Simulation summary

monoclinic FeNi2F6 (P21/c)
functional: r2SCAN+U
density: 4.62 g/cm³
energy relative to the most stable decomposition products: 1 meV per atom

tetragonal AuLa5Te4 (I4/mmm)
functional: r²SCAN
density: 6.94 g/cm³
atomization energy per atom: 4.83 eV per atom
N(EF): 0.784 per eV per atom